When the (211) surface of HfNi4Au (F-43m) (no spin) is calculated with DFT-PBEsol, the surface energy per unit area is 2.53 J/m^2.

When AuLa3N (Pnma, orthorhombic) is calculated with r²SCAN+rVV10, the formation energy from the elements is -1.04 eV atom⁻¹.

When BaAu$_{2}$Bi$_{2}$ (P2$_{1}$/m) is calculated with r²SCAN+rVV10, the mean atomic volume is 28.3 Å³ per atom.

When HfMoN (P4/nmm) is calculated with r²SCAN+rVV10, the mean atomic volume is 13.1 Å³ per atom.

We ran r²SCAN+rVV10 on 3R delafossite YCuO$_{2}$ and found that its incompressibility is 131 GPa.

When the (01-15) TaW$_{4}$ surface (R-3m) is calculated with DFT-r2SCAN, the work function Φ is 4.79 eV.

We ran DFT (LDA) on Ru$_{2}$B$_{3}$ (P6$_{3}$/mmc) and found that its incompressibility is 337 GPa.

We ran r²SCAN+rVV10 on the (20-21) surface of MgAl5 (P6/mmm) (remark: perhaps lowered by a distortion) and found that its surface energy per unit area is 0.80 J/m^2.

When the (01-15) Pt$_{2}$CuSn$_{4}$ surface (R-3m) is calculated with r²SCAN+rVV10 (remark: perhaps lowered by a distortion), the surface energy per unit area is 0.49 J/m^2.

We ran DFT-r2SCAN on the (100) MgCu$_{4}$In surface (F-43m) (alt. termination) and found that its surface energy per unit area is 1.39 J/m^2.

We ran DFT-r2SCAN on the (111) surface of BaPt2 (Fd-3m) and found that its adsorption energy E$_{ads}$ of H at the r2SCAN level is -1.384 eV, its adsorption energy of CO calculated with the r²SCAN functional is -3.00 eV and its E$_{ads}$(H) − E$_{ads}$(CO) (r²SCAN) is 1.62 eV.

We ran HSE06, as a correction to r²SCAN+rVV10 on the (100) double perovskite Ba$_{2}$HoSbO$_{6}$ surface (remark: 4f levels left out) and found that its HSE06 ionisation potential (IP) is 5.70 eV and its HSE06 electron affinity is -0.03 eV.

When the (010) K$_{2}$SiAs$_{2}$ surface (Ibam) is calculated with the study of adsorption in HSE06+D4 (starting from r²SCAN+rVV10's structures), the O adsorption energy (HSE06+D4) is 0.31 eV.

When the (01-3) Al$_{7}$Ti$_{8}$SbN$_{16}$ surface (P-1) is calculated with DFT-r2SCAN, the surface energy per unit area is 1.14 J/m^2.

We ran DFT-r2SCAN on Y$_{4}$CS$_{3}$ (I4/mmm) and found that its net magnetic moment μ is 0.00 Bohr magnetons per atom.

When LaNiZn$_{4}$ (P-6m2) is calculated with DFT-r2SCAN, the crystallographic density D$_{x}$ is 7.50 g cm⁻³, the decomposition energy ΔE$_{d}$ (compound minus competing phases) is 13 meV per atom, the E$_{coh}$ is 2.76 eV atom⁻¹ and the electronic density of states at the Fermi level N(E$_{F}$) is 0.54 per eV per atom.